DFT results

The reaction C3H9Si* → CH3* + C2H6Si* at a full inhibitor layer of chlorotrimethylsilane (bound by SiMe3Cl → SiC3H9* + Cl*; 2.0 per nm²) on bare (110) face of tungsten (supercell area of 1.48 nm²) was studied in transition-state theory on optB88-vdW//r²SCAN+rVV10 (remark: r2SCAN+rVV10 missed its lab check on layers' densities and losses; with estimated vibrations), where its Arrhenius activation energy E_a,f of the forward step, T = 250 °C equals 0.69 eV, its log10 of the first-order rate constant of the forward reaction in s⁻¹ at 250 °C equals 6.5 and its log10 of the gross forward rate per site in s⁻¹ at 250 °C, not corrected for the reverse reaction equals 6.5.
The reaction C6H6O3P* + H* → C6H6 + HO3P* at a full inhibitor layer of phenylphosphonic acid (bound by PhPO3H2 + OH* → PC6H5O3* + H* + H2O; 3.3 per nm²) on amorphous HfO2 with 6.7 OH per nm² (1.19 nm² cell) was studied in transition-state theory on rev-vdW-DF2//r²SCAN+rVV10 (remark: r2SCAN+rVV10 missed its lab check on layers' densities and losses; one patch of a glass that a learned potential made), where its Arrhenius activation energy E_a,f of the forward step, T = 250 °C equals 2.29 eV and its log10 of the first-order rate constant of the forward reaction in s⁻¹ at 250 °C equals -8.9.
Within transition-state theory on rev-vdW-DF2//r²SCAN+rVV10, the reaction C5H14NSi* → CH2* + C4H12NSi* at a full inhibitor layer of (dimethylamino)trimethylsilane (bound by SiMe3(NMe2) → SiC5H14N* + ½ H2; 1.9 per nm²) on bare Ru(0001) (1.57 nm² cell) (remark: r2SCAN+rVV10 missed its lab check on layers' densities and losses; a lower path may exist; with estimated vibrations) is found to have an Arrhenius activation energy E_a,f of the forward step, T = 250 °C of 0.22 eV, a log10 of the first-order rate constant of the forward reaction in s⁻¹ at 250 °C of 10.8 and a log10 of the gross forward rate per site in s⁻¹ at 250 °C, not corrected for the reverse reaction of 10.8.